r2SCAN predicts that monoclinic Ca3EuP2Br2 (space group Pm, monoclinic) has a net spin moment of 0.87 μB/atom.
PBEsol gives the (110) surface of Y3Zn2Ga (space group P4/mmm) (5.0 Å film) a surface energy of 1.21 J/m^2.